Computed values

r2SCAN+rVV10 run on H-terminated Si(110) (one H per surface Si atom), band of the antisymmetric Mo-O stretch of O bonded to Mo (one mode per cell) at the reacting site after the step Si-H* + MoO2Cl2 → Si-MoO2Cl* + HCl, A_cell = 1.3 nm² (remark: not checked against measurements; this method's intensities are noisy on Si and Ge, and weak ones by twofold or more; the product may have lower forms) finished: infrared intensity (per cell, field normal to the surface) = 2.9 km/mol
r2SCAN+rVV10 run on (101)-oriented alpha-cristobalite SiO2 with 4.9 surface NH2 sites per nm², band of the N-H stretch of NH2 bonded to Hf and Si (the higher in wavenumber of 2 such; one mode per cell) at the reacting site after the step N-H* + HfCl4 → N-HfCl3* + HCl, A_cell = 1.6 nm² (remark: not checked against measurements; one of several forms of this termination; the product may have lower forms) finished: infrared intensity (per cell, field normal to the surface) = 10 km/mol
PBEsol run on hydroxylated α-Al2O3(0001), with 15.3 bridging OH per nm², band of the bend of OH bonded to two Al (the highest in wavenumber of 3 such; 8 modes per cell) at the reacting site before the step O-H* + MoOCl4 → O-MoOCl3* + HCl, 1.4 nm² cell (remark: not checked against measurements; less sure, as it couples to atoms that were held) finished: infrared intensity (per cell, field normal to the surface) = 50 km/mol
PBEsol run on β-Si3N4(0001) surface terminated with 6.0 NH2 and 6.0 NH per nm², band of the symmetric N-H stretch of hydrogen-bonded NH2 bonded to Si (one mode per cell) at the reacting site before the step N-MoF5* + N2H4 → N-MoF4(NHNH2)* + HF (earlier: MoF6 binds at N-H and loses F as HF; one surface proton had also moved), A_cell = 1.5 nm² (remark: not checked against measurements) finished: infrared intensity (per cell, field normal to the surface) = 0.3 km/mol